a-Al2O3 with a surface fluorine concentration of 7.2 at./nm², etch step *AlF2 + *O + HF(g) + HF(g) → *AlF2-F + *O-H + HF(g) (HF splitting its H-F bond over AlF2 and O, with a second HF as the proton's relay), at a site with one Al that starts bonded to F at 1.65, F at 1.72, O at 1.79 and O at 1.82 Å, 1.11 nm² cell by r2SCAN+rVV10 (remark: one patch of a glass that a learned potential made; one site of one small amorphous model; the surface is metastable, as it has a lower form) -> ΔZPE‡ (relative to the adsorbed state) 0.01 eV, zero-point energy difference, transition state minus isolated reactants 0.15 eV, zero-point correction ΔE_ZPE to the adsorption energy of the co-adsorbed reactant pair 0.14 eV, zero-point contribution to ΔE_rxn from separated reactants to separated products 0.12 eV
Si(111) whose top-layer Si atoms each carry one Cl, etch step (*Si)3SiCl + H(g) → (*Si)2SiHCl + *Si• (H• breaking the Si-Si back bond), 1.15 nm² cell by r2SCAN+rVV10 (remark: the saddle may be that of another motion) -> zero-point energy correction to the activation barrier, relative to the adsorbed state 0.02 eV, zero-point contribution to the energy of the transition state above the separated reactants 0.05 eV
Ge(100)-(2×1), with one OH and one H on each dimer, and every OH on the same side of the row, reaction O-H* + InMe3 → O-InMe2* + CH4 (first ligand exchange), 1.28 nm² cell by r2SCAN+rVV10 -> ΔZPE‡ (transition state minus adsorbed state) -0.12 eV, zero-point vibrational contribution to the energy of the activated complex, relative to the separated reactants -0.05 eV, change in the pre-reaction adsorption energy on including ZPE 0.06 eV, zero-point vibrational energy (ZPVE) correction to the reaction energy between separated reactants and separated products 0.03 eV
non-crystalline SiO2 with 4.1 surface OH per nm², reaction O-H* + O-GeH3* → (O)2GeH2* + H2 (later ligand exchange; following O-H* + Ge2H6 → O-GeH3* + GeH4; the grafted Ge is bonded to one O of the surface; GeH3 = germyl), 1.45 nm² cell by r2SCAN+rVV10 (remark: one patch of a glass that a learned potential made) -> change in activation barrier due to zero-point energy -0.08 eV
Si(110) slab with the remaining surface sites capped by H atoms, reaction Ga(CH3)2* + H* → GaCH3* + CH4(g) (elimination from an adsorbed fragment; the group's CH3 leaves with the other site's H) at two bonded surface atoms (Ge-Ga(CH3)2 and Ge-H), 1.25 nm² cell by r2SCAN+rVV10 -> ΔE_ZPE for the activation barrier -0.08 eV, ZPVE correction to the reaction energy to the separated products 0.02 eV